Computed values

Compound  Space group  Case  Functional  Remark  Result
SnGeSe₂  Imma  -  OFR2  -  calculated energy gap 0.00 eV
CrHfF₆  I4/mmm  under an applied pressure of 3 GPa  PBEsol  -  calculated energy gap 0.15 eV
HfZr₂S₆  P3̄1m  keeping the HfTi₂S₆ lattice  MACE-MPA-0+D3(BJ) (machine-learned potential)  -  c44 1.36 GPa; VRH Poisson's ratio 0.365
CdMoN2  P63mc  -  PET-OMAD-S (machine-learned potential)  -  volume per atom 11.7 Å³ per atom
BaSn₃O₄  P6̄2c  -  MACE-MPA-0 (machine-learned potential)  -  bulk elastic modulus 40 GPa
Sc2Ag2Cu2MgIn  P-4m2  on the lattice of Sc2Ag2Cu2InGa  r2SCAN  -  c33 138.6 GPa; c44 67.07 GPa; VRH Poisson's ratio 0.330; longitudinal wave velocity of the polycrystalline aggregate 4.876 km s⁻¹; polycrystalline transverse sound velocity 2.455 km s⁻¹; Debye temperature from elastic constants 319.5 K
LaInHgS₃  Cmcm  -  PET-OMat-S (machine-learned potential)  -  E_f -1.00 eV/atom
LiMn₃C  Pm3̄m  -  PBEsol+DMFT  -  maximum dynamically screened moment of a d shell in the paramagnetic state 2.132 μB; maximum equal-time d-shell moment 2.756 μB
Pb₂Bi₂S₅  P3m1  P3m1-type order, 21% pairs of dissimilar atoms  SOGGA  doubtful: it includes the strain energy of another functional's geometry  E_f -0.36 eV/atom
Sr₂Nb₂O₇  Cmc2₁  -  PBEsol  -  harmonic mean of the directional hole effective masses 1.850 m_e
Nb₃Cu  Pm3̄n  -  PET-OMat-S (machine-learned potential)  -  E_f 0.08 eV/atom
SrMgO4  C2  -  PBEsol  without LO-TO splitting  highest optical phonon frequency at Γ 867 1/cm
In4Al2P5As  P3m1  +1.6% biaxial strain in the (0001) plane, other dimensions held  HSE06  -  calculated energy gap 1.46 eV
HfZrTiS₃Se₃  Cm  -  TASK  -  E_onset (α = 10 μm⁻¹) 1.654 eV; reflectance (589 nm) 37.35 %; real part of the complex refractive index at 589 nm 3.793; k (589 nm) 1.115; real part of the complex refractive index at 193 nm 2.102; k (193 nm) 1.609
HfZrGeO₆  I4mm  -  r2SCAN+rVV10  doubtful: it includes the strain energy of another functional's geometry  E_f -2.90 eV/atom
ClF₅  Cmc2₁  -  LDA  -  calculated energy gap 3.81 eV